First-principles data

* P2Te4O13 (P21/c): r2SCAN+D4 magnetic moment 0.00 Bohr magnetons per atom
* AgNbMoO<sub>6</sub> (P-42<sub>1</sub>m, tetragonal), gap: HSE06, wavelength: 589, thickness: 500: r2SCAN computed Kane energy E<sub>P</sub> of the lowest direct interband transition 0.00 eV
* rock-salt ThN (Fm-3m): phonons alone in PBEsol, at 300 K electronic mean free path ℓ at T = 300 K 7.8 nm
* CuAlI<sub>4</sub> (P-43m, cubic): r2SCAN+rVV10 density ρ 4.68 g/cc, energy relative to competing phases 219 meV per atom, cohesive energy 2.64 eV per atom